crystal	space group	system	theory	remark	E_surf [J/m2]
tetragonal WCo5Al4(101)	P4/mmm, tetragonal	d_slab = 10.9 Å	HSE	doubtful: it includes the strain energy of another functional's geometry	3.1
L12 Fe3Ga	Pm-3m	(311) surface, 6.5 Å film	GGA-PBEsol	-	2.5
monoclinic Hg2Zn3S4Se(010)	Cm, monoclinic	d_slab = 3.9 Å	HSE	-	0.2
tetragonal Y2ZrP3(100)	I4/mmm, tetragonal	d_slab = 5.8 Å	GGA-PBEsol	-	1.7
tetragonal TaPt(110)	P4/mmm, tetragonal	d_slab = 13.8 Å	GGA-PBEsol	-	2.9
orthorhombic TaWO4(100)	Pmn2_1, orthorhombic	d_slab = 6.9 Å	DFT-LDA	doubtful: it includes the strain energy of another functional's geometry	1.9
tetragonal V4Mo4Cr(110)	I4/mmm, tetragonal	d_slab = 6.4 Å	MACE-MPA-0 (machine-learned potential)	-	2.8
orthorhombic Ca2AlSi(010)	Amm2, orthorhombic	d_slab = 6.6 Å	GGA-PBEsol	-	1.0
orthorhombic BaCaSi(010)	Pnma, orthorhombic	d_slab = 12.5 Å	r²SCAN	-	0.7
LaLuO3	P3m1	(11-20) surface, 7.5 Å film	GGA-PBEsol	-	1.1
monoclinic CaGaI3(110)	C2/m, monoclinic	d_slab = 19.4 Å	r²SCAN	-	0.2
trigonal TlNO2(10-10)	P3_121, trigonal	d_slab = 6.4 Å	GGA-PBEsol	-	0.1